Computed values

| Crystal | Symmetry | System | Theory | Remark | Result |
|---|---|---|---|---|---|
| monoclinic hafnium(IV) oxide | P2_1/c | Lu–Sn complex (Lu_Hf–Sn_Hf), charge 0, spin 1/2, about C1 symmetry, nucleus: O with 3 Hf at 2.05 to 2.13 Å, 2.76 Å from the atom with the most spin | DFT-HSE06 | the sign means little, as η is near 1 | electric quadrupole interaction constant eQV_zz/h of O-17 -0.66 MHz; quadrupole asymmetry parameter 0.93 |
| reaction Pt(CH3)2(cod)(g) + 10 NH3(g) → Pt(s) + 10 HCN(g) + 19 H2(g) | - | cod: 1,5-cyclooctadiene | CCSD(T) with measured sublimation enthalpies | - | 298 K reaction enthalpy 17.05 eV |
| Ti (titanium) | P6_3/mmc | Fe substitutional (Fe_Ti) | optB86b-vdW on r2SCAN geometries | not checked against measurements | Fe defect formation energy (reference: elemental bulk Fe) 0.44 eV |
| the reaction Co(CO)3(NO)* → Co(CO)2(NO)* + CO* on Al/Co-terminated CoAl(110) precovered with 3.3 C2H5 per nm² | - | 0.91 nm² cell | optB88-vdW//rev-vdW-DF2 | the same calculation in rev-vdW-DF2 missed its lab check on clean surfaces' barriers; the saddle has no imaginary mode on a rigid slab; the clean surface's value is doubtful; further bonds break past the saddle | transition-state energy relative to that on the clean surface, both referenced to the gas phase -0.49 eV |